Calculated properties

Q: What does DFT (PBEsol) give for BaLuO<sub>6</sub>Br (space group P312)?
A: The theoretical min. direct gap is 1.087 eV.

Task: estimate the DFT (r2SCAN) result for Rb<sub>6</sub>H<sub>4</sub>IBr (space group C2/m).
Answer: CBM effective mass 0.49 mₑ